With DFT (r2SCAN), we obtain for Ag4Pd4Mg [I4/mmm] a bulk modulus of 129 GPa. Calculations on RhLa2 [R-3m] with DFT (r2SCAN) yield a bulk modulus of 26 GPa. Calculations on BiSr [P63/mmc] with r2SCAN+rVV10 yield a bulk modulus of 34 GPa. With DFT (r2SCAN), we obtain for Zr6Hf3O [Cmc21] a bulk modulus of 114 GPa. Calculations on CrAlLi2O4 [P2/m] with r2SCAN+U yield a bulk modulus of 148 GPa. With DFT (r2SCAN), we obtain for erbium orthotantalate (ErTaO4) [P2/c] a bulk modulus of 163 GPa. With r2SCAN+U, we obtain for PdNi2F6 [P42/mnm] a bulk modulus of 115 GPa. Calculations on C10H15N3OS [P-1] with r2SCAN+rVV10 yield a bulk modulus of 12 GPa. Calculations on NiLaGe2 [Cmcm] with DFT (r2SCAN) yield a bulk modulus of 101 GPa. Calculations on RhMgTeO6 [P-31c] with DFT (r2SCAN) yield a bulk modulus of 136 GPa. Calculations on ZnCd3O4 [P-43m] with DFT (r2SCAN) yield a bulk modulus of 117 GPa. With r2SCAN+rVV10, we obtain for O2SbCl2F6 [P-1] a bulk modulus of 14 GPa.